Calculated properties

| Formula | Space group | Case | Method | Remark | Result |
|---|---|---|---|---|---|
| bixbyite In2O3 | - | Na at the In position (NaIn), C2-symmetric In site, neutral | r²SCAN + T-matrix and Boltzmann transport | this method missed its lab check | defect density threshold for 10% suppression of κph at T = 300 K 3.8e+19 cm^-3; defect density threshold for 50% suppression of κph at T = 300 K 6.3e+20 cm^-3 |
| hexagonal GaN | - | interstitial F atom (F_i), charge -1, no free-carrier scattering, averaged over directions | PBEsol (partly with r²SCAN force constants) + T-matrix and Boltzmann transport | the same calculation in r2SCAN missed its lab check on dopants that give free carriers; the defect's scattering is probably a little low | defect density threshold for 10% suppression of κph at T = 300 K 2e+19 cm^-3; defect density threshold for 50% suppression of κph at T = 300 K 2.8e+20 cm^-3 |
| zinc-blende AlAs | F-43m | interstitial O atom (O_i), charge -2, no free-carrier scattering | PBEsol (partly with r²SCAN force constants) + T-matrix and Boltzmann transport | the same calculation in r2SCAN missed its lab check on dopants that give free carriers; the defect's scattering is probably a little low | defect density threshold for 10% suppression of κph at T = 300 K 4.3e+18 cm^-3; defect density threshold for 50% suppression of κph at T = 300 K 6e+19 cm^-3 |
| wurtzite AlN | P63mc | Gd on Al's site, neutral, averaged over directions | HSE06 (partly with r²SCAN force constants) + T-matrix and Boltzmann transport | the same calculation in r2SCAN missed its lab check | defect density threshold for 10% suppression of κph at T = 300 K 1.4e+18 cm^-3; defect density threshold for 50% suppression of κph at T = 300 K 3.8e+19 cm^-3 |
| zinc-blende SiC | - | Co at the Si position (CoSi), charge +1, no free-carrier scattering | HSE06 (partly with r²SCAN force constants) + T-matrix and Boltzmann transport | the same calculation in r2SCAN missed its lab check on dopants that give free carriers; the defect's scattering is probably a little low; may not be converged in the phonon mesh; from a small supercell, whose images affect the defect strongly | defect density threshold for 10% suppression of κph at T = 300 K 6e+18 cm^-3; defect density threshold for 50% suppression of κph at T = 300 K 1.2e+20 cm^-3 |
| zinc-blende InP | - | As at the In position (AsIn), neutral | r²SCAN + T-matrix and Boltzmann transport | this method missed its lab check | defect density threshold for 10% suppression of κph at T = 300 K 5.1e+17 cm^-3; defect density threshold for 50% suppression of κph at T = 300 K 1.4e+19 cm^-3 |
| rutile SnO2 | P42/mnm | Sc at the Sn position (ScSn), charge -1, no free-carrier scattering, averaged over directions | r²SCAN + T-matrix and Boltzmann transport | this method missed its lab check on dopants that give free carriers; the defect's scattering is probably a little low | defect density threshold for 10% suppression of κph at T = 300 K 9e+19 cm^-3 |
| diamond cubic Si | - | Ta on a lattice site (TaSi), charge +1, Ta relaxed off the site, no free-carrier scattering | r²SCAN + T-matrix and Boltzmann transport | this method missed its lab check on dopants that give free carriers | defect density threshold for 10% suppression of κph at T = 300 K 1.2e+18 cm^-3; defect density threshold for 50% suppression of κph at T = 300 K 2.6e+19 cm^-3 |
| C | Fd-3m | Nb on C's site, charge +1, Nb relaxed off the site, no free-carrier scattering | r²SCAN + T-matrix and Boltzmann transport | this method missed its lab check on dopants that give free carriers | defect density threshold for 10% suppression of κph at T = 300 K 9.4e+17 cm^-3; defect density threshold for 50% suppression of κph at T = 300 K 1.4e+19 cm^-3 |
| α-Al2O3 | R-3c | Pb at the Al position (PbAl), charge +1, no free-carrier scattering, averaged over directions | PBEsol (partly with r²SCAN force constants) + T-matrix and Boltzmann transport | the same calculation in r2SCAN missed its lab check on dopants that give free carriers; the defect's scattering is probably a little low; may not be converged in the phonon mesh | defect density threshold for 10% suppression of κph at T = 300 K 1.3e+19 cm^-3; defect density threshold for 50% suppression of κph at T = 300 K 2.5e+20 cm^-3 |
| cubic MgO | Fm-3m | Pt at the Mg position (PtMg), charge +2, no free-carrier scattering | r²SCAN + T-matrix and Boltzmann transport | this method missed its lab check on dopants that give free carriers; the defect's scattering is probably a little low | defect density threshold for 10% suppression of κph at T = 300 K 1.6e+19 cm^-3; defect density threshold for 50% suppression of κph at T = 300 K 2.3e+20 cm^-3 |
| wurtzite ZnO | P63mc | Sb at the Zn position (SbZn), charge +3, no free-carrier scattering, averaged over directions | HSE06 (partly with r²SCAN force constants) + T-matrix and Boltzmann transport | the same calculation in r2SCAN missed its lab check on dopants that give free carriers; the defect's scattering is probably a little low; the change in the bonds probably reaches beyond the atoms calculated | defect density threshold for 10% suppression of κph at T = 300 K 6.4e+18 cm^-3; defect density threshold for 50% suppression of κph at T = 300 K 1.1e+20 cm^-3 |
| ZnInGaO4 | R3m | As on Zn's site, ordered model, charge +1, no free-carrier scattering, averaged over directions | HSE06 (partly with r²SCAN force constants) + T-matrix and Boltzmann transport | the same calculation in r2SCAN missed its lab check on dopants that give free carriers; the defect's scattering is probably a little low; the real, disordered material conducts heat much less well | defect density threshold for 10% suppression of κph at T = 300 K 1.2e+19 cm^-3; defect density threshold for 50% suppression of κph at T = 300 K 2.7e+20 cm^-3 |
| cubic GaP | - | Ge at the P position (GeP), charge -1, no free-carrier scattering | PBEsol (partly with r²SCAN force constants) + T-matrix and Boltzmann transport | the same calculation in r2SCAN missed its lab check on dopants that give free carriers; the defect's scattering is probably a little low | defect density threshold for 10% suppression of κph at T = 300 K 6.9e+18 cm^-3; defect density threshold for 50% suppression of κph at T = 300 K 1.4e+20 cm^-3 |
| cubic BN | - | interstitial Zn atom (Zn_i), charge +2, no free-carrier scattering | r²SCAN + T-matrix and Boltzmann transport | this method missed its lab check on dopants that give free carriers; the defect's scattering is probably a little low | defect density threshold for 10% suppression of κph at T = 300 K 2.3e+18 cm^-3; defect density threshold for 50% suppression of κph at T = 300 K 3.4e+19 cm^-3 |
| cubic BP | - | As at the B position (AsB), charge +1, 1 unpaired electron, no free-carrier scattering | r²SCAN + T-matrix and Boltzmann transport | this method missed its lab check on dopants that give free carriers; leaves out scattering by the defect's spin or reorientation | defect density threshold for 10% suppression of κph at T = 300 K 1.1e+18 cm^-3; defect density threshold for 50% suppression of κph at T = 300 K 2.9e+19 cm^-3 |
| zinc-blende GaSb | F-43m | B on Sb's site, charge -2, no free-carrier scattering | r²SCAN + T-matrix and Boltzmann transport | this method missed its lab check on dopants that give free carriers; the defect's scattering is probably a little low | defect density threshold for 10% suppression of κph at T = 300 K 1.4e+19 cm^-3; defect density threshold for 50% suppression of κph at T = 300 K 1.9e+20 cm^-3 |
| wurtzite InN | P63mc | Al on In's site, neutral, averaged over directions | PBEsol (partly with r²SCAN force constants) + T-matrix and Boltzmann transport | the same calculation in r2SCAN missed its lab check; the host's gap nearly or wholly closes in this functional | defect density threshold for 10% suppression of κph at T = 300 K 8e+18 cm^-3; defect density threshold for 50% suppression of κph at T = 300 K 1.4e+20 cm^-3 |
| zinc-blende Ge0.5Si0.5 | - | Y at the Si position (YSi), ordered model, charge +1, Y relaxed off the site, no free-carrier scattering | HSE06 (partly with r²SCAN force constants) + T-matrix and Boltzmann transport | the same calculation in r2SCAN missed its lab check on dopants that give free carriers; rough, as its electronic state depends on the k-points; the real, disordered material conducts heat much less well | defect density threshold for 10% suppression of κph at T = 300 K 9.4e+17 cm^-3; defect density threshold for 50% suppression of κph at T = 300 K 1.5e+19 cm^-3 |
| zinc-blende GaAs | F-43m | Fe on Ga's site, neutral, 5 unpaired electrons | HSE06 (partly with r²SCAN force constants) + T-matrix and Boltzmann transport | the same calculation in r2SCAN missed its lab check; leaves out scattering by the defect's spin or reorientation; the change in the bonds probably reaches beyond the atoms calculated | defect density threshold for 10% suppression of κph at T = 300 K 4.5e+19 cm^-3; defect density threshold for 50% suppression of κph at T = 300 K 6.2e+20 cm^-3 |
| zinc-blende AlP | - | Ge at the P position (GeP), charge -1, no free-carrier scattering | HSE06 (partly with r²SCAN force constants) + T-matrix and Boltzmann transport | the same calculation in r2SCAN missed its lab check on dopants that give free carriers; the defect's scattering is probably a little low | defect density threshold for 10% suppression of κph at T = 300 K 8e+18 cm^-3; defect density threshold for 50% suppression of κph at T = 300 K 1.3e+20 cm^-3 |
| cubic BAs | F-43m | Ru on B's site, charge +1, no free-carrier scattering | PBEsol (partly with r²SCAN force constants) + T-matrix and Boltzmann transport | the same calculation in r2SCAN missed its lab check on dopants that give free carriers; from a small supercell, whose images affect the defect strongly | defect density threshold for 10% suppression of κph at T = 300 K 6.6e+17 cm^-3; defect density threshold for 50% suppression of κph at T = 300 K 7.3e+18 cm^-3 |
| β-Ga2O3 | C2/m | P at the O position (PO), threefold (two tetrahedral Ga neighbors) O site, charge -1, P relaxed off the site, no free-carrier scattering, averaged over directions | HSE06 (partly with r²SCAN force constants) + T-matrix and Boltzmann transport | the same calculation in r2SCAN missed its lab check on dopants that give free carriers; the defect's scattering is probably a little low | defect density threshold for 10% suppression of κph at T = 300 K 3.6e+19 cm^-3; defect density threshold for 50% suppression of κph at T = 300 K 6e+20 cm^-3 |
| wurtzite BeO | P63mc | H at the O position (HO), charge -1, H relaxed off the site, like an interstitial beside a vacancy, no free-carrier scattering, averaged over directions | PBEsol (partly with r²SCAN force constants) + T-matrix and Boltzmann transport | the same calculation in r2SCAN missed its lab check on dopants that give free carriers; the defect's scattering is probably a little low | defect density threshold for 10% suppression of κph at T = 300 K 6.9e+18 cm^-3; defect density threshold for 50% suppression of κph at T = 300 K 8e+19 cm^-3 |